DFT-r2SCAN predicts that Fr₂Ag₅AuS₄ (space group C2/m) (remark: doubtful: the cell and its end members may not have kept one structure) has an energy of mixing from FrAg3S2 and FrAu3S2 in the P-3m1 structure of -5.594 meV/atom.
DFT-HSE06 predicts that Fr2Ag3Au3S4 (space group P-1) (remark: doubtful: it includes the strain energy of another functional's geometry) has an energy of mixing from FrAg3S2 and FrAu3S2 in the P-3m1 structure of -11.67 meV/atom.